Calculated properties

According to DFT-r2SCAN, AuPdBa2 (P4/mmm) has a volume-normalized absorption cross section of a small nanosphere in water (400–700 nm) of 20 μm²/μm³ and a volume-normalized absorption cross section of a small nanosphere in water (700–1350 nm) of 11 μm²/μm³.

According to DFT-r2SCAN, Au3BaSi2 (C2/m) has a volume-normalized absorption cross section of a small nanosphere in water (400–700 nm) of 17 μm²/μm³ and a volume-normalized absorption cross section of a small nanosphere in water (700–1350 nm) of 5.0 μm²/μm³.

At the DFT-r2SCAN level, AlZr5Sb3 (P6_3/mcm) shows a volume-normalized absorption cross section of a small nanosphere in water (400–700 nm) of 16 μm²/μm³ and a volume-normalized absorption cross section of a small nanosphere in water (700–1350 nm) of 4.6 μm²/μm³.

At the DFT-r2SCAN level, ScYGeSe (R3m) shows a volume-normalized absorption cross section of a small nanosphere in water (400–700 nm) of 15 μm²/μm³ and a volume-normalized absorption cross section of a small nanosphere in water (700–1350 nm) of 5.6 μm²/μm³.

According to DFT-r2SCAN, Zn3AgTi8 (P4/mmm) has a volume-normalized absorption cross section of a small nanosphere in water (400–700 nm) of 15 μm²/μm³ and a volume-normalized absorption cross section of a small nanosphere in water (700–1350 nm) of 3.8 μm²/μm³.

According to r2SCAN+rVV10, AlBaAs2 (Immm) has a volume-normalized absorption cross section of a small nanosphere in water (400–700 nm) of 14 μm²/μm³ and a volume-normalized absorption cross section of a small nanosphere in water (700–1350 nm) of 7.1 μm²/μm³.

According to DFT-r2SCAN, RhV12Si3 (Pmmm) has a volume-normalized absorption cross section of a small nanosphere in water (400–700 nm) of 11 μm²/μm³ and a volume-normalized absorption cross section of a small nanosphere in water (700–1350 nm) of 3.0 μm²/μm³.

At the DFT-r2SCAN level, GaIr2Mg3Y3 (P-62m) shows a volume-normalized absorption cross section of a small nanosphere in water (400–700 nm) of 14 μm²/μm³ and a volume-normalized absorption cross section of a small nanosphere in water (700–1350 nm) of 5.4 μm²/μm³.

At the r2SCAN+U level, MnCoSr2O6 (I4/mmm) shows a volume-normalized absorption cross section of a small nanosphere in water (400–700 nm) of 18 μm²/μm³ and a volume-normalized absorption cross section of a small nanosphere in water (700–1350 nm) of 16 μm²/μm³.

According to DFT-r2SCAN, La6ScZn5 (Cmmm) has a volume-normalized absorption cross section of a small nanosphere in water (400–700 nm) of 18 μm²/μm³ and a volume-normalized absorption cross section of a small nanosphere in water (700–1350 nm) of 4.4 μm²/μm³.

At the DFT-r2SCAN level, Ga4Pd3MgCa2 (P-4m2) shows a volume-normalized absorption cross section of a small nanosphere in water (400–700 nm) of 37 μm²/μm³ and a volume-normalized absorption cross section of a small nanosphere in water (700–1350 nm) of 2.9 μm²/μm³.

According to DFT-r2SCAN, Au2Ga2Sn (P63/mmc) has a volume-normalized absorption cross section of a small nanosphere in water (400–700 nm) of 8.3 μm²/μm³ and a volume-normalized absorption cross section of a small nanosphere in water (700–1350 nm) of 3.0 μm²/μm³.

According to DFT-r2SCAN, SnZn2Mg6 (Immm) has a volume-normalized absorption cross section of a small nanosphere in water (400–700 nm) of 8.2 μm²/μm³ and a volume-normalized absorption cross section of a small nanosphere in water (700–1350 nm) of 2.3 μm²/μm³.

At the DFT-r2SCAN level, Fe2YGeSi (I4mm) shows a volume-normalized absorption cross section of a small nanosphere in water (400–700 nm) of 17 μm²/μm³ and a volume-normalized absorption cross section of a small nanosphere in water (700–1350 nm) of 6.2 μm²/μm³.

According to DFT-r2SCAN, RhLaSi3 (I4mm) has a volume-normalized absorption cross section of a small nanosphere in water (400–700 nm) of 13 μm²/μm³ and a volume-normalized absorption cross section of a small nanosphere in water (700–1350 nm) of 4.8 μm²/μm³.

According to DFT-r2SCAN, Ga3ZnAu4Ca2 (P-4m2) has a volume-normalized absorption cross section of a small nanosphere in water (400–700 nm) of 25 μm²/μm³ and a volume-normalized absorption cross section of a small nanosphere in water (700–1350 nm) of 4.6 μm²/μm³.

At the DFT-r2SCAN level, PdCu4S4 (I-42m) shows a volume-normalized absorption cross section of a small nanosphere in water (400–700 nm) of 43 μm²/μm³ and a volume-normalized absorption cross section of a small nanosphere in water (700–1350 nm) of 9.2 μm²/μm³.

According to r2SCAN+rVV10, Bi4GaSr4 (P4_2/nmc) has a volume-normalized absorption cross section of a small nanosphere in water (400–700 nm) of 11 μm²/μm³ and a volume-normalized absorption cross section of a small nanosphere in water (700–1350 nm) of 5.7 μm²/μm³.

At the DFT-r2SCAN level, Sr5MgAg2 (I4/mcm) shows a volume-normalized absorption cross section of a small nanosphere in water (400–700 nm) of 61 μm²/μm³ and a volume-normalized absorption cross section of a small nanosphere in water (700–1350 nm) of 5.6 μm²/μm³.

According to DFT-r2SCAN, Ca4Ge5Si2 (P2/m) has a volume-normalized absorption cross section of a small nanosphere in water (400–700 nm) of 13 μm²/μm³ and a volume-normalized absorption cross section of a small nanosphere in water (700–1350 nm) of 8.7 μm²/μm³.

According to DFT-r2SCAN, Ag3GeO4 (P-43n) has a volume-normalized absorption cross section of a small nanosphere in water (400–700 nm) of 8.6 μm²/μm³ and a volume-normalized absorption cross section of a small nanosphere in water (700–1350 nm) of 4.7 μm²/μm³.

According to DFT-r2SCAN, Sn4Zn3PdBa2 (P-4m2) has a volume-normalized absorption cross section of a small nanosphere in water (400–700 nm) of 17 μm²/μm³ and a volume-normalized absorption cross section of a small nanosphere in water (700–1350 nm) of 7.3 μm²/μm³.

At the DFT-r2SCAN level, La2PtZn (P21/m) shows a volume-normalized absorption cross section of a small nanosphere in water (400–700 nm) of 28 μm²/μm³ and a volume-normalized absorption cross section of a small nanosphere in water (700–1350 nm) of 5.0 μm²/μm³.

At the DFT-r2SCAN level, VTiCP (P6_3mc) shows a volume-normalized absorption cross section of a small nanosphere in water (400–700 nm) of 13 μm²/μm³ and a volume-normalized absorption cross section of a small nanosphere in water (700–1350 nm) of 4.7 μm²/μm³.